The complex formed by interstitial silicon and a substitutional arsenic atom in diamond cubic silicon (most favourable atomic arrangement for each defect charge) was studied in DFT-HSE06 (remark: the pair may not be bound; a charge isn't stable at this strain), where its change in formation energy at +2% biaxial strain in the (001) plane in the most favourable orientation (charge +3, Fermi level at the valence band top) equals 239 meV. A vacancy on the nitrogen sublattice in zinc-blende boron nitride (most favourable atomic arrangement for each defect charge) was studied in DFT-HSE06 (remark: a charge isn't stable at this strain; not checked against measurements), where its change in formation energy at +2% biaxial strain in the (001) plane in the most favourable orientation (charge 0) equals -83 meV. Within DFT-HSE06, manganese in an interstitial position in zinc-blende SiGe (chemically ordered alloy, most stable configuration at every charge state) (remark: the spin is unsure; a charge isn't stable at this strain; not checked against measurements) is found to have a change in formation energy at +2% biaxial strain in the (001) plane in the most favourable orientation (charge 0) of -131 meV.